Calculated properties

La3Sc3As2S (space group Cm, monoclinic) / r2SCAN (remark: doubtful: the cells may differ in a second way, such as a distortion that only some of them made, so their differences needn't come from the stated change) / compression modulus: 60 GPa
YRhBi2 (space group P4/nmm, tetragonal), V_Rh⁰ defect, 32-atom supercell, referenced to the pure elements / LDA (remark: doubtful: it includes the strain energy of another functional's geometry) / energy of formation: 0.31 eV
CdHg5SeTe5 (space group P1, triclinic), V_Te⁰ defect (site 1 of 5), 24-atom supercell, referenced to the pure elements / HSE06 (remark: doubtful: it includes the strain energy of another functional's geometry) / energy of formation: 1.41 eV
SrCa2Cu9(100) slab (space group C2/m, monoclinic), d_slab = 12.6 Å / PBEsol (remark: doubtful: the k-mesh, or the interpolation on it, may be too coarse) / electronic DOS in a window of about ±0.2 eV centered on the Fermi energy: 0.392 states/eV per atom